formula & method & remark & result \\
\hline
NiSi2 (110)/TiAl3 (112) stack & r²SCAN+rVV10 & - & work of separation 2.72 J/m²; shortest distance across 2.46 Å; contact potential 0.481 eV \\
Hf3Si2 (100)/BaMg2Bi2 (0001) stack & r²SCAN+rVV10 & this method failed a lab check: work of separation & work of separation 1.80 J/m² \\
I4/mcm Ir3Si(101) on Pnma YScO3(110) & r²SCAN+rVV10 & this method failed a lab check: work of separation & work of separation 1.86 J/m² \\
Im-3m Nb(110) on I4/mmm Bi2O2Te(101) & r²SCAN+rVV10 & this method failed a lab check: work of separation & work of separation 3.30 J/m² \\
NaCl (110)/SrUO4 (11-20) stack & r²SCAN+rVV10 & - & work of separation 0.872 J/m²; shortest distance across 2.34 Å; interface dipole 2.26 eV \\
CaO (100)/Ge (110) stack, coincidence cell 2 & r²SCAN+rVV10 & - & work of separation 0.642 J/m²; shortest distance across 1.88 Å; interface dipole -1.96 eV \\
ZnPtF6 (01-12)/cubic CdSe (110) stack & r²SCAN+rVV10 & - & work of separation 0.377 J/m²; shortest distance across 2.21 Å; interface dipole 2.31 eV \\
R-3 MgTiO3(01-12) on C2/c Nb2O5(100) & r²SCAN+rVV10 & - & work of separation 2.64 J/m²; shortest distance across 1.90 Å; interface dipole -1.62 eV \\